r²SCAN+rVV10 predicts that the reaction Ru(chd)(CO)2* + H2 → Ru(chd)(CO)(H2)* + CO on amorphous Ta<sub>2</sub>O<sub>5</sub> at an OH density of 4.7 per nm² with adsorbed Ru(chd)(CO)<sub>2</sub>*, formed by loss of CO from Ru(chd)(CO)<sub>3</sub> (A = 1.27 nm² per cell) (remark: one patch of a glass that a learned potential made; the precursor's own reaction is doubtful; the slab has a lower form) has a Ru-H distance at the transition state (a bond that the reaction forms) of 2.23 Å, a Ru-C distance at the transition state (a bond that the reaction breaks) of 3.54 Å and a lower bound on the transition state's imaginary frequency of 103 cm-1.